With PBE+D3(BJ), we obtain for monoclinic S2Se2SnZr (Pm, no. 6) (1/1 SL) a mean distance from S to its 3 nearest neighbours of 2.595 Å and a mean distance from Se to its 3 nearest neighbours of 2.716 Å.
Calculations on monoclinic GaInSSe (Pm, no. 6) (1/1 SL) with GGA-PBEsol yield a mean distance from S to its 3 nearest neighbours of 2.477 Å and a mean distance from Se to its 3 nearest neighbours of 2.582 Å.
With PBE+D3(BJ), we obtain for monoclinic AlS4V (P2/m, no. 10) a mean distance from S to its 3 nearest neighbours of 2.360 Å.